| crystal | system | functional | remark | energy barrier measured from the isolated adsorbed reactants [eV] |
|---|---|---|---|---|
| the reaction MoI4* + H* → MoI3* + HI* on Mo(110) precovered with 10.7 H per nm² | 1.12 nm² cell | r2SCAN+rVV10//rev-vdW-DF2 | the same calculation in rev-vdW-DF2 missed its lab check on clean surfaces' barriers; it may split as it lands; the barrier may be too high, as the path starts above the reactants' lowest state; close to its periodic image, so may depend on the cell's size; only an estimate, as no saddle converged | 2.63 |
| the reaction SiF* + H* → HF* + Si* on Ir(100) | - | rev-vdW-DF2 | this method missed its lab check | 2.26 |
| reaction Ru(acac)2(CO)2* + O* → Ru(acac)(CO)2* + CH3C(O)2CHC(CH3)O* on Ru(10-11) | acac: acetylacetonate | rev-vdW-DF2 | this method missed its lab check; the saddle is only one stage's, and another may be higher; the barrier may be far too high, as the path may not begin at the reactant's lowest pose; DFT didn't follow the whole path | 1.89 |
| reaction Rh(acac)(cod)* + O* → Rh(cyclo[CH2CH2CHCHCH2CHCHCH])(acac)* + OH* on Rh(111) precovered with 7.6 O per nm² | 1.57 nm² cell, acac: acetylacetonate, cod: 1,5-cyclooctadiene | RPBE//rev-vdW-DF2 | the layer rearranges into a higher form than its reference, and a lower one may exist; the layer has a lower arrangement that the search missed; the search may have missed a lower arrangement of the layer | 2.11 |